DFT results

formula, space group, theory, net magnetization [μ_B/atom]
monoclinic YCu8Ga7O16, No. 12, r2SCANh, 0.0
LaIn2, Imma, r²SCAN, 0.1
GaAl2As3, Cc, r2SCAN+rVV10, 0.0
tetragonal Pb2BrClF2, No. 99, r2SCAN+rVV10, 0.0